Computed values

| formula | space group | method | result |
|---|---|---|---|
| In2IrO5 | P2_1/c | r2SCAN | mean atomic volume 12 Å³/atom |
| BO6ScSiSr | P2_1/c | HSE06 | theoretical band gap 6.4 eV |
| (110) CMn6V3 surface | I4/mmm | r2SCAN | surface energy γ 1.9 J m⁻² |
| Bi2CuInO6 | P-1 | r2SCAN+rVV10 | maximum local magnetic moment 0.56 μ_B; magnetization 0.00 T |